Calculated properties

[HSE06 on r2SCAN geometries] non-crystalline InGaZnO4, O atom (of a hydroxyl; neighbours Ga at 1.86 Å (which has 5 O), In at 2.14 Å (5 O); H at 0.982 Å; 0.98 Å from the defect) at interstitial H (charge -1; as a hydroxyl; nearest metals Ga at 2.3 Å, In at 2.8 Å, In at 2.9 Å, In at 3.2 Å and In at 3.3 Å) (remark: such values missed their lab check; a learned potential made the glass; it may ionize in a larger cell; metals trap two of the electrons, and in HSE06 such forms are almost never as stable as charge +1): ¹⁷O NMR quadrupolar coupling parameter C_Q = 6.77 MHz, quadrupolar asymmetry = 0.69